Calculated properties

Al3Hf4 (Cmmm, no. 65), neutral interstitial C atom (C_i), 28-atom cell by LAK -> density of states within about 0.4 eV of the Fermi energy 0.448 states/eV per atom
Ni6ScGe4 (P-6m2, no. 187), substitutional Bi on the Ge site (Bi_Ge) (9-fold site), 1 in 12 by r2SCAN+SOC (remark: doubtful: the average over energy may be far from the value at the Fermi level itself, and can even change the other way) -> density of states within about 0.4 eV of the Fermi energy 0.509 states/eV per atom